Calculated properties

6-cation-layer rutile (P42/mnm) TiO2(101) slab in vacuum, double-sided adsorption, 7 H2O per side per (2×1) cell of 50 Å² by PBEsol on r2SCAN+rVV10 geometries (remark: not checked against measurements; these methods wrongly put other TiO2 phases below rutile) -> total energy referenced to the bulk P42/mnm rutile phase and isolated H2O molecules (T = 0 K) -265.8 meV per cation
4-cation-layer rutile (P42/mnm) GeO2(110) slab in vacuum, double-sided adsorption, 2 H2O per side per (2×1) cell of 36 Å² by r2SCAN on r2SCAN+rVV10 geometries (remark: not checked against measurements) -> total energy referenced to the bulk P42/mnm rutile phase and isolated H2O molecules (T = 0 K) -39.8 meV per cation